Task: estimate the DFT-r2SCAN result for NbF5 [C2/m].
Answer: cohesive energy 5.12 eV per atom